Simulation summary

Calculations on tetragonal Li2HgSiSe4 (space group I-4) with r2SCAN+rVV10 yield a shear modulus of 15 GPa and a Young's modulus of 39 GPa.

Calculations on orthorhombic Gd2CrTaO7 (space group Imma) with r2SCAN+U yield a shear modulus of 107 GPa and a Young's modulus of 271 GPa.

Calculations on orthorhombic BaPb14Ti16SnO48 (space group Pmm2) with DFT (r2SCAN) yield a shear modulus of 44 GPa and a Young's modulus of 109 GPa.

With DFT (r2SCAN), we obtain for Ba3C6F5 (space group P3m1) a shear modulus of 46 GPa and a Young's modulus of 118 GPa.

Calculations on hexagonal Cu3Ga2CrO6 (space group P63/mcm) with r2SCAN+U yield a shear modulus of 62 GPa and a Young's modulus of 165 GPa.

With r2SCAN+rVV10, we obtain for monoclinic Ba2Sr2AsPH2 (space group P21) a shear modulus of 21 GPa and a Young's modulus of 51 GPa.

Calculations on triclinic V2Mo2O11 (space group P-1) with r2SCAN+U yield a shear modulus of 43 GPa and a Young's modulus of 110 GPa.

With DFT (r2SCAN), we obtain for cubic KTaO3 (potassium tantalate) (space group Pm-3m) a shear modulus of 135 GPa and a Young's modulus of 334 GPa. In experiments on it, the shear modulus is 124 GPa and the Young's modulus is 316 GPa.

Calculations on monoclinic TiCuAu3 (space group Cm) with DFT (r2SCAN) yield a shear modulus of 44 GPa and a Young's modulus of 121 GPa.

Calculations on tetragonal ScGa2Al (space group P4/mmm) with DFT (r2SCAN) yield a shear modulus of 58 GPa and a Young's modulus of 142 GPa.

With r2SCAN+U, we obtain for orthorhombic AlV3O6F2 (space group Pmma) a shear modulus of 91 GPa and a Young's modulus of 229 GPa.

Calculations on Ba9Cd4Sb8Te (space group Pmc21) with r2SCAN+rVV10 yield a shear modulus of 20 GPa and a Young's modulus of 50 GPa.

Calculations on tetragonal Fe2Co (space group P4/mmm) with DFT (r2SCAN) yield a shear modulus of 107 GPa and a Young's modulus of 271 GPa.

With r2SCAN+U, we obtain for johannsenite (CaMnSi2O6) a shear modulus of 58 GPa and a Young's modulus of 147 GPa.

With DFT (r2SCAN), we obtain for monoclinic AgAl2Si2As5 (space group P21) a shear modulus of 40 GPa and a Young's modulus of 103 GPa.

With r2SCAN+rVV10, we obtain for monoclinic Al2GeSe4 (space group C2) a shear modulus of 14 GPa and a Young's modulus of 38 GPa.

With DFT (PBEsol), we obtain for LiNi2Be (space group Fm-3m) a shear modulus of 79 GPa and a Young's modulus of 200 GPa.

Calculations on monoclinic Nb5MoNiCuB6 (space group Cm) with DFT (r2SCAN) yield a shear modulus of 194 GPa and a Young's modulus of 469 GPa.

Calculations on tetragonal Y2BiSbTe2 (space group P4/nmm) with r2SCAN+rVV10 yield a shear modulus of 37 GPa and a Young's modulus of 93 GPa.

Calculations on trigonal Ag2PbTe2 (space group P-3m1) with DFT (r2SCAN) yield a shear modulus of 12 GPa and a Young's modulus of 33 GPa.

Calculations on monoclinic Sr4AlNbO8 (space group P21/c) with r2SCAN+rVV10 yield a shear modulus of 51 GPa and a Young's modulus of 132 GPa.

Calculations on triclinic Li3MnF6 (space group P1) with r2SCAN+U yield a shear modulus of 30 GPa and a Young's modulus of 77 GPa.

With DFT (r2SCAN), we obtain for AgBiP2Se6 (space group R3) a shear modulus of 9 GPa and a Young's modulus of 23 GPa.

With DFT (r2SCAN), we obtain for trigonal HfTa13C7 (space group P3) a shear modulus of 156 GPa and a Young's modulus of 392 GPa.